Calculated properties

At the PET-MAD-S 1.6 (machine-learned potential) level, Sr2Zn3Ge5 (space group No. 115) shows a volume per atom of 21.1 Å³ per atom.